{"formula": "2H-MoSe2", "sg": "P63/mmc", "case": "interstitial Pd", "xc": "r2SCAN+rVV10", "Bader charge of the Pd atom in charge state 0 [e]": 0.00}
{"formula": "Mg3CdTe4", "sg": "P-43m, #215", "case": "Pd incorporated on the Mg sublattice, an ordered alloy", "xc": "r2SCAN+rVV10", "Bader charge of the Pd atom in charge state -1 [e]": -0.08, "Bader charge of the Pd atom in charge state -2 [e]": -0.30}
{"formula": "alpha-bismuth(III) selenide", "case": "Pd interstitial defect", "xc": "r2SCAN+rVV10", "Bader charge of the Pd atom in charge state +1 [e]": 0.22, "Bader charge of the Pd atom in charge state 0 [e]": -0.09}
{"formula": "LiNbO3-type lithium tantalate", "case": "Pd incorporated on the Ta sublattice", "xc": "DFT (r2SCAN)", "Bader charge of the Pd atom in charge state +2 [e]": 1.70, "Bader charge of the Pd atom in charge state +1 [e]": 1.71, "Bader charge of the Pd atom in charge state -1 [e]": 1.58, "Bader charge of the Pd atom in charge state -2 [e]": 1.36, "Bader charge of the Pd atom in charge state -3 [e]": 1.12, "Bader charge of the Pd atom in charge state -4 [e]": 0.77}